Computed values

formula	space group	case	method	result
monoclinic Ga2O3	-	complex formed by an Al substitutional on Ga and a Be substitutional on Ga, charge 0, spin 1/2, on the Ga site with 4 O at a mean 1.84 Å and the Ga site with 6 O at a mean 2.00 Å, about C1 symmetry, nucleus: Ga with 6 O at 1.92 to 2.08 Å, 2.08 Å from the atom with the most spin, the higher in isotropic coupling's size of 2 such	HSE06 hybrid DFT	CQ(⁶⁹Ga) 19.3 MHz; quadrupolar asymmetry parameter ηQ 0.20; site spin magnetisation (Voronoi-cell integration) -0.007 electrons; l = 0 projected spin population in the atom's PAW sphere -0.003 electrons; p-projected spin magnetization within the atom's PAW sphere -0.006 electrons
wurtzite GaN	P63mc	In on Ga's site next to Mn on Ga's site, charge -1, spin 5/2, about Cs symmetry, nucleus: Ga with 4 N at 1.90 to 1.96 Å, 3.18 Å from the atom with the most spin, mean of 2 alike	r2SCAN on HSE06 geometries	CQ(⁶⁹Ga) -12.6 MHz; site spin magnetisation (Voronoi-cell integration) 0.011 electrons